- Sr2CaSnTeSe3 [Pm]: rSCAN (remark: doubtful: it includes the strain energy of another functional's geometry) energy of mixing from Sr2CaSnTe4 and Sr2CaSnSe4 in the P2/m structure 20.80 meV/atom